| Compound | Symmetry | Method | Real part of the dielectric function at 633 nm | Dielectric loss factor ε″ at 633 nm wavelength |
|---|---|---|---|---|
| CaAgAuGa$_{2}$ | Imm2 | r2SCAN meta-GGA | -8.5 | 21 |
| Nb$_{12}$PtIn$_{3}$ | Pmmm | r2SCAN meta-GGA | -6.0 | 32 |
| ordered SnTe$_{0.8}$S$_{0.2}$ | I4/mmm | r²SCAN+rVV10 | -13 | 50 |
| ordered CaGa$_{0.5}$Al$_{0.5}$ | P4/mmm | r2SCAN meta-GGA | -9.6 | 15 |